{"formula": "(111) face of germanium capped with hydrogen atoms", "case": "reaction Ga(CH3)3(g) + H* → Ga(CH3)2* + CH4(g) (exchange with a surface group; the two bonds swap partners) at a surface Ge atom, 1.25 nm² supercell", "xc": "transition-state theory on ωB97M-V//r2SCAN+rVV10", "remark": "not checked against measurements", "log rate (base 10, s⁻¹ per free site) with the gas at 1 Torr as the initial state, at 300 °C": -7.9, "log rate (base 10, s⁻¹ per free site) with the gas at 1 Torr as the initial state, at 400 °C": -6.7, "log rate (base 10, s⁻¹ per free site) with the gas at 1 Torr as the initial state, at 500 °C": -5.8, "log10 of the rate constant in s⁻¹ from the adsorbed state at 300 °C": 0.8, "log10 of the rate constant in s⁻¹ from the adsorbed state at 400 °C": 2.5, "log10 of the rate constant in s⁻¹ from the adsorbed state at 500 °C": 3.7}
{"formula": "α-cristobalite SiO2(101) with 4.9 single silanols per nm²", "case": "reaction O-GaEt2* + H2 → O-GaHEt* + C2H6 (co-reactant's ligand exchange; following O-H* + GaEt3 → O-GaEt2* + C2H6; the grafted Ga is bonded to one O and one OH of the surface), 1.63 nm² cell", "xc": "transition-state theory on r2SCAN+rVV10", "remark": "this method missed its lab check on barriers", "lg(r/s⁻¹) per vacant site for reaction from the gas phase at 100 °C and 1 Torr": -19.5, "lg(r/s⁻¹) per vacant site for reaction from the gas phase at 200 °C and 1 Torr": -14.4, "lg(r/s⁻¹) per vacant site for reaction from the gas phase at 300 °C and 1 Torr": -11.1, "lg(r/s⁻¹) per vacant site for reaction from the gas phase at 400 °C and 1 Torr": -8.8}
{"formula": "Si(100)-(2×1), with one H on each dimer atom", "case": "reaction Si-H* + Si3H8 → Si-SiH2(SiH3)* + SiH4 (ligand exchange on a hydrogen-ended surface), 1.18 nm² cell", "xc": "transition-state theory on HSE06-D3(BJ)//r2SCAN+rVV10 with a CCSD(T) cluster correction", "remark": "not checked against measurements", "lg(r/s⁻¹) per vacant site for reaction from the gas phase at 100 °C and 1 Torr": -27.1, "lg(r/s⁻¹) per vacant site for reaction from the gas phase at 200 °C and 1 Torr": -21.4, "lg(r/s⁻¹) per vacant site for reaction from the gas phase at 300 °C and 1 Torr": -17.6, "lg(r/s⁻¹) per vacant site for reaction from the gas phase at 400 °C and 1 Torr": -14.9, "log10 of the rate constant (s⁻¹) for reaction from the adsorbed state at 100 °C": -22.6, "log10 of the rate constant (s⁻¹) for reaction from the adsorbed state at 200 °C": -15.4}
{"formula": "4H-SiC(0001), with one OH on each top Si atom", "case": "reaction O-H* + WF6 → O-WF5* + HF (first ligand exchange), 0.98 nm² cell", "xc": "transition-state theory on HSE06-D3(BJ)//r2SCAN+rVV10 with a ωB97M-V cluster correction", "remark": "r2SCAN+rVV10 missed its lab check on barriers; a lower path may exist; on the hexagonally stacked one of this polytype's two terraces", "log rate (base 10, s⁻¹ per free site) with the gas at 1 Torr as the initial state, at 100 °C": -8.1, "log rate (base 10, s⁻¹ per free site) with the gas at 1 Torr as the initial state, at 200 °C": -6.5, "log rate (base 10, s⁻¹ per free site) with the gas at 1 Torr as the initial state, at 300 °C": -5.3, "log rate (base 10, s⁻¹ per free site) with the gas at 1 Torr as the initial state, at 400 °C": -4.5, "log10 of the rate constant in s⁻¹ from the adsorbed state at 100 °C": -1.0, "log10 of the rate constant in s⁻¹ from the adsorbed state at 200 °C": 1.4}
{"formula": "otherwise H-covered GaN(0001), strained by −3.0% in its plane", "case": "reaction NH3(g) + CH3* → NH2* + CH4(g) (exchange with a surface group; the molecule's H atom bonds to the surface group's C atom, and the rest of the molecule stays on the surface) at a surface Ga atom, H on three top atoms in four, a neighbouring Ga bears H, 0.99 nm² cell", "xc": "transition-state theory on rev-vdW-DF2//r2SCAN+rVV10", "remark": "not checked against measurements", "log rate (base 10, s⁻¹ per free site) with the gas at 1 Torr as the initial state, at 700 °C": 3.3, "log rate (base 10, s⁻¹ per free site) with the gas at 1 Torr as the initial state, at 900 °C": 3.1, "log rate (base 10, s⁻¹ per free site) with the gas at 1 Torr as the initial state, at 1100 °C": 3.0, "log10 of the rate constant in s⁻¹ from the adsorbed state at 700 °C": 6.2, "log10 of the rate constant in s⁻¹ from the adsorbed state at 900 °C": 7.4, "log10 of the rate constant in s⁻¹ from the adsorbed state at 1100 °C": 8.2}
{"formula": "fluorinated anatase TiO₂(001) (F_term = 4.7 nm⁻²)", "case": "etch step HF(g) → F (on 1 Ti) + H (on 1 O), with the surface's Ti-F formed (HF splitting its H-F bond, starting over Ti and O), 1.28 nm² supercell", "xc": "transition-state theory on rev-vdW-DF2//r2SCAN+rVV10", "remark": "not checked against measurements", "lg(r/s⁻¹) per free surface site at 250 °C, starting from the gas at a pressure of 1 Torr": 4.8, "lg(r/s⁻¹) per free surface site at 600 °C, starting from the gas at a pressure of 1 Torr": 4.2}
{"formula": "(0001) LaF₃ surface", "case": "ligand transfer F* + TiBr4 → Br* + TiFBr3, which hands Br to a top La atom (originally bonded to 9 F), 1.33 nm² supercell", "xc": "transition-state theory on rev-vdW-DF2//r2SCAN+rVV10", "remark": "r2SCAN+rVV10 missed its lab check on barriers; a higher saddle may lie on the way; other bonds change too; the products lie above the transition state; the saddle may be that of another motion", "lg(r/s⁻¹) per free surface site at 350 °C, starting from the gas at a pressure of 1 Torr": 3.7, "log10 of the rate constant (s⁻¹) from the adsorbed state at 150 °C": 7.8, "log10 of the rate constant (s⁻¹) from the adsorbed state at 250 °C": 8.7, "log10 of the rate constant (s⁻¹) from the adsorbed state at 350 °C": 9.3}
{"formula": "β-Si₃N₄(0001) surface with 6.0 NH₂ groups and 6.0 NH groups per nm²", "case": "etch step (*N)TiF3 + HCl(g) → *NH + TiClF3(g) (HCl breaking the last Ti-N back bond; once the site has reacted with 2 HF; Ti in place of the reacting Si atom; the site also has a dative bond to *NH; the site also has a dative bond to *NH2), cell area 1.50 nm²", "xc": "transition-state theory on rev-vdW-DF2//r2SCAN+rVV10", "remark": "r2SCAN+rVV10 missed its lab check on barriers; a higher saddle may lie on the way; a lower path may exist; the reference surface relaxed to a lower form", "log10 of the rate of passage through the TS in s⁻¹ per free site from the gas-phase reactant at 1 Torr and 250 °C": -25.2, "log10 of the rate of passage through the TS in s⁻¹ per free site from the gas-phase reactant at 1 Torr and 600 °C": -13.9}